Q: What does WC give for BiCd2SbO6 (space group #148) (remark: doubtful)?
A: The effective mass of electrons is 0.77 m₀.

Task: estimate the mBJ result for BaCF (space group C2/m) (remark: doubtful).
Answer: directionally averaged hole effective mass (harmonic mean) 8.236 m₀

Task: estimate the PBEsol result for Au4NbCa3 (space group #123).
Answer: density of states within about 0.2 eV of the Fermi energy 0.820 states/eV per atom, shear modulus (VRH average) 19.74 GPa, Young's modulus (Voigt–Reuss–Hill average) 54.43 GPa, elastic stiffness c11 82.54 GPa, elastic stiffness c12 73.55 GPa and elastic stiffness c13 63.20 GPa

Task: estimate the HSE06 result for SnCd2Pb2Se5 (space group #166) (ordered, space group R-3m, 0% unlike pairs).
Answer: theoretical E_gap 0.86 eV